Simulation summary

According to r2SCAN, quasi-harmonic to first order, L12 Fe3Ga in Pm-3m has a mean linear thermal expansion coefficient at room temperature from r2SCAN of 12.6 10⁻⁶/K, a linear thermal expansivity α averaged from 300 K to 1000 K using the r2SCAN meta-GGA of 13.8 10⁻⁶/K, a thermodynamic Gruneisen parameter γth at room temperature from the r2SCAN meta-GGA of 1.93 and a r2SCAN thermal pressure coefficient at room temperature of 6.14 MPa/K.